Calculated properties

| Formula | Case | Functional | Remark | Polar emission angle of HfF$_{5}$ on clearing the surface [degrees] | Translational kinetic energy of HfF$_{5}$ parallel to the surface at the moment of escape [eV] | Rovibrational kinetic energy of HfF$_{5}$ as it clears the surface [eV] | E$_{kin}$ of the slab at the instant the ejected HfF$_{5}$ clears the surface [eV] | Maximum atomic displacement in the slab as the HfF$_{5}$ clears the surface [angstrom] |
|---|---|---|---|---|---|---|---|---|
| clean amorphous HfO$_{2}$ after addition of HF at 15.1 nm⁻² | recoil ejection of HfF3 from the surface, single 14.88 eV recoil event, entire HfF$_{3}$ fragment knocked perpendicularly away from the surface, initially held by 3 Hf–F bonds with its Hf atom 1.54 Å lower than the highest atom, lateral cell area 1.19 nm², 0 K | r2SCAN molecular dynamics | may be off, as the trajectory didn't conserve energy well; a learned potential made the glass | 11 | 0.21 | 2.18 | 0.83 | 1.81 |